In6TeS5 (space group Cm) | HSE06+D3(BJ) | bulk modulus B_0 32 GPa